trigonal VW<sub>3</sub>CN<sub>3</sub> (space group P3m1, #156), neutral interstitial N (N<sub>i</sub>), 32-atom simulation cell, with respect to the elemental phases by LDA (remark: doubtful: it includes the strain energy of another functional's geometry) → formation energy 2.22 eV
VMoO5 (space group Cm), (010) surface, 5.6 Å film by PBEsol → surface energy γ 0.64 J/m^2
trigonal SrSn<sub>2</sub>Te<sub>3</sub> (space group P-3m1, #164) by r2SCAN → a-axis length 4.592 Å, c-axis lattice parameter 11.32 Å
rhombohedral ScZr<sub>2</sub>Rh<sub>4</sub>Zn (space group R-3m, #166), Li on the Zn site (LiZn), 1 of 4 replaced by PBEsol → DOS near E<sub>F</sub> (about ±0.4 eV) 0.552 states/eV per atom
tetragonal BaZn<sub>2</sub>Bi<sub>2</sub>(100) surface (space group I4/mmm, #139), film 5.0 angstroms in thickness by SOGGA → WF 3.82 eV
tetragonal CrTi<sub>2</sub>Ge<sub>2</sub> (space group P4/mbm, #127), W on the Ti site (WTi), 1 of 12 replaced by TM (remark: doubtful: it includes the strain energy of another functional's geometry) → energy of substitution 1.83 eV
cubic Ti<sub>2</sub>Ni (space group Fd-3m, #227) by TASK → DOS near E<sub>F</sub> (about ±0.4 eV) 1.074 states/eV per atom
HfNAt, P substituting for N in a sheet, 1 in 8 by r2SCAN (remark: doubtful) → ionisation energy 5.22 eV